{"compound": "surface reaction Si₃H₈* → SiH₃SiH₂SiH₂* + H* on the (111) face of NiSi with mixed Ni–Si termination and 1.9 preadsorbed OCH(CH3)CH2N(CH3)2 per nm²", "system": "1.54 nm² cell, dmap: 1-dimethylamino-2-propoxide", "method": "optB88-vdW//rev-vdW-DF2", "remark": "the same calculation in rev-vdW-DF2 missed its lab check on clean surfaces' barriers; the layer rearranges into a lower form than its reference; the layer has a lower arrangement that the search missed; getting through the layer probably has a higher barrier; no saddle, as the path falls straight to the products", "ΔE from the separately adsorbed products to the top of the proposed path [eV]": 1.55}
{"compound": "Si₂H₆* → 2 SiH₃* step on the Si-terminated CoSi₂(111) surface at a precoverage of 6.3 CH₂CHCH₂ per nm²", "system": "1.12 nm² cell", "method": "rev-vdW-DF2", "remark": "this method missed its lab check on clean surfaces' barriers; the surface itself rearranges; the layer rearranges into a higher form than its reference, and a lower one may exist; the search may have missed a lower arrangement of the layer; no saddle, and the path may rise further", "ΔE from the separately adsorbed products to the top of the proposed path [eV]": 1.95}
{"compound": "dissociation of adsorbed SiH₃CH₃ into adsorbed SiH₂CH₃ and H on W-covered, Si-terminated tetragonal WSi₂(112) (18.5 W nm⁻²)", "system": "1.24 nm² cell", "method": "r²SCAN+rVV10//rev-vdW-DF2", "remark": "the same calculation in rev-vdW-DF2 missed its lab check on clean surfaces' barriers; an adsorbed state may be short-lived; the barrier may be far too high, as the path may not begin at the reactant's lowest pose; the layer is metastable; the barrier may be far too high, as the top wasn't joined to the reactant; no saddle, as the path falls straight to the products", "ΔE from the separately adsorbed products to the top of the proposed path [eV]": 1.93}
{"compound": "bond-breaking step O₃* → O₂* + oxygen adatom on ruthenium (0001) with a preadsorbed C₂H₅ density of 2.9 nm⁻²", "system": "1.02 nm² cell", "method": "rev-vdW-DF2", "remark": "this method missed its lab check on clean surfaces' barriers; an adsorbed state may be short-lived; it may split as it lands; the layer rearranges into a higher form than its reference, and a lower one may exist; the search may have missed a lower arrangement of the layer; no saddle, as the path falls straight to the products; a reactant or product has no intact minimum", "ΔE from the separately adsorbed products to the top of the proposed path [eV]": 3.49}